| formula | symmetry | functional | softest optical mode frequency at q = 0 (negative if unstable) [cm-1] |
|---|---|---|---|
| MgGeCS | Pmm2, orthorhombic | DFT-PBEsol | 136.2 |